Computed values

compound & space group & system & method & result \\
\hline
MoLaBa$_2$O$_6$ & P2$_1$/c & - & r2SCAN+U & root-mean-square displacement of molybdenum atoms along a at 298 K 0.063 Å; √⟨u_b²⟩ of Mo at 298 K 0.062 Å; rms vibrational amplitude of molybdenum in the c direction at 298 K 0.064 Å; root-mean-square displacement of oxygen atoms along a at 298 K 0.116 Å; √⟨u_b²⟩ of O at 298 K 0.124 Å; rms vibrational amplitude of oxygen in the c direction at 298 K 0.116 Å \\
ordered Mg$_{0.5}$Zn$_{0.5}$S & Pmc2$_1$ & free holes & r2SCAN + spin-orbit coupling & maximum PF/τ at 300 K 14 ×10¹⁰ W/(m K² s); maximum PF/τ at 600 K 38 ×10¹⁰ W/(m K² s); maximum PF/τ at 900 K 57 ×10¹⁰ W/(m K² s) \\
kermesite (Sb$_2$OS$_2$) & - & for T = 300 K & r2SCAN+rVV10 & cutoff frequency for 50% of the phonon heat transport 36 cm-1; cutoff frequency for 90% of the phonon heat transport 266 cm-1 \\
WAlO$_4$ & P2$_1$/c & - & r2SCAN+U & formation enthalpy -2.62 eV atom⁻¹ \\
Ca$_4$TbO$_{10}$B$_3$ & Cm & - & r2SCAN & Fröhlich polaron constant α of conduction electrons 2.92; E$_b$ (electron polaron) 186 meV; electron-polaron mass m$_{pol}$ 1.2 m_0; valence-band Fröhlich constant 6.43; average LO phonon energy 61 meV \\
ordered Mg$_{0.5}$Zn$_{0.5}$Te & I$\bar{4}$2d & for T = 300 K & r2SCAN+rVV10 & a-axis κ$_{ph}$ within one 100 nm crystallite 4.1 W/m·K; lattice thermal conductivity along the b axis within a single 100 nm grain 4.1 W/m·K; single-grain lattice thermal conductivity κ$_l$ (c axis, 100 nm grain) 3.9 W/m·K \\
WO$_2$F$_2$ & Cmcm & - & r2SCAN+rVV10 & W root mean square displacement (1D RMSD) at 298 K 0.070 Å; O root mean square displacement (1D RMSD) at 298 K 0.101 Å; F root mean square displacement (1D RMSD) at 298 K 0.110 Å \\
CuYS$_2$ & P2$_1$2$_1$2$_1$ & - & r2SCAN & static k value 16.6 \\